Computed values

formula, space group, system, method, remark, work function [eV]
NbMo₂Se₄Te₂, -, "chromium incorporated on the molybdenum sublattice (next to 6 Se) in a sheet, 1-in-6 replacement", AM05, "doubtful: the cells may differ in a second way, such as a distortion that only some of them made, so their differences needn't come from the stated change", 5.19
Fe₅WSi₄, -, "(110) surface slab, approximately 8 Å thick, indexed in the ordered unit cell, with Os on the outermost Fe sites", BEEF-vdW, -, 5.08
HfTiMoNi, P4mm, "(110) slab, 9.0-Å-thick slab", vdW-DF-C09, -, 3.88
ScNi, -, "(110) film, about 9 Å thick, with Pt for the outermost Ni", DFT-PBEsol, -, 3.68
BaMgAu, P4/nmm, "(101) slab, 7.9-Å-thick slab", WC, -, 3.33
HfCu₂In, -, "(110) surface slab, ≈9 Å thick, Cu → Au substitution at the outermost Cu sites", DFT-PBEsol, -, 4.84
YbAu₂, I4/mmm, "(110) slab, 10.3-Å-thick slab", SG4, -, 3.40
NbW₄S₁₀, Cm, "two-dimensional structure, 1L nanosheet", r2SCAN+D3(BJ), -, 5.89